{"formula": "amorphous SiO2 with 4.1 OH per nm²", "case": "pinacolborane adsorbed, 1.45 nm² cell", "xc": "transition-state theory on ωB97M-V//r²SCAN+rVV10", "remark": "not checked against measurements; one patch of a glass that a learned potential made; the slab has a lower form", "Arrhenius Ea for molecular desorption at 250 °C [eV]": 0.93, "log10(k_des/s⁻¹) for molecular desorption at 150 °C": 6.2, "log10(k_des/s⁻¹) for molecular desorption at 250 °C": 8.4, "log10(k_des/s⁻¹) for molecular desorption at 350 °C": 9.8, "log10(k_des/s⁻¹) for molecular desorption at 450 °C": 10.8}
{"formula": "amorphous Si3N4, surface groups: 4.3 NH2/nm² + 4.3 NH/nm²", "case": "MoO2Cl2 adsorbed on a full inhibitor layer of butylamine (bound by BuNH2 → C4H11N*; 1.7 per nm²), less one molecule per cell,, 1.16 nm² cell", "xc": "transition-state theory on HSE06-D3(BJ)//r²SCAN+rVV10", "remark": "not checked against measurements; one patch of a glass that a learned potential made; the slab has a lower form; with estimated vibrations", "Arrhenius Ea for molecular desorption at 400 °C [eV]": 1.73, "log10(k_des/s⁻¹) for molecular desorption at 250 °C": 0.6, "log10(k_des/s⁻¹) for molecular desorption at 400 °C": 4.3, "log10(k_des/s⁻¹) for molecular desorption at 550 °C": 6.7}